Computed values

[HSE06] monoclinic CsTlOsCl6 (space group C2, #5): computed lowest direct bandgap = 1.45 eV
[HSE06] monoclinic Rb2SrCd2S4 (space group C2/m, #12): computed lowest direct bandgap = 2.74 eV, bandgap calculated with spin–orbit coupling (SOC) = 2.73 eV
[HSE06] monoclinic Ta2Se9 (space group C2/c, #15): computed lowest direct bandgap = 1.17 eV, bandgap calculated with spin–orbit coupling (SOC) = 1.10 eV, computed minimum direct band gap with spin-orbit coupling = 1.16 eV
[HSE06] monoclinic UO2Cl2·H2O (space group P2_1/m, #11): computed lowest direct bandgap = 4.27 eV, bandgap calculated with spin–orbit coupling (SOC) = 3.86 eV, computed minimum direct band gap with spin-orbit coupling = 3.87 eV
[HSE06] Na2UBr6 (space group P-3m1): computed lowest direct bandgap = 2.95 eV
[HSE06] monoclinic SrZnF4 (space group P2_1/c, #14): computed lowest direct bandgap = 6.97 eV, bandgap calculated with spin–orbit coupling (SOC) = 6.96 eV
[HSE06] Cs3PbCo2F9 (space group P-3m1): computed lowest direct bandgap = 5.20 eV, bandgap calculated with spin–orbit coupling (SOC) = 5.08 eV
[HSE06] Ca2ZnZrS5 (space group Cmc21): computed lowest direct bandgap = 1.80 eV, bandgap calculated with spin–orbit coupling (SOC) = 1.74 eV
[HSE06] monoclinic CsTlSe4 (space group Cm, #8): computed lowest direct bandgap = 0.41 eV, bandgap calculated with spin–orbit coupling (SOC) = 0.22 eV, computed minimum direct band gap with spin-orbit coupling = 0.23 eV
[HSE06] NaBiPo2 (space group R-3m): computed lowest direct bandgap = 0.99 eV, bandgap calculated with spin–orbit coupling (SOC) = 0.00 eV
[HSE06] α-CsHF2: computed lowest direct bandgap = 8.62 eV, bandgap calculated with spin–orbit coupling (SOC) = 8.59 eV
[HSE06] triclinic C7H7Ag2BrO8S (space group P-1, #2): computed lowest direct bandgap = 3.57 eV, bandgap calculated with spin–orbit coupling (SOC) = 3.50 eV